Calculated properties

Compound	Case	Method	Remark	ν_imag(TS) (lower bound) [1/cm]
hydroxylated (101) face of α-cristobalite (SiO2) bearing 4.9 Q³ silanols per nm²	etch step (*CH2)(*O)2SiF + HCl(g) → (*CH2)(*O)SiClF + *OH (HCl breaking the Si-O back bond; CH2 in place of one of the site's O neighbours), 1.63 nm² cell	r2SCAN+rVV10	so low a frequency is only rough	122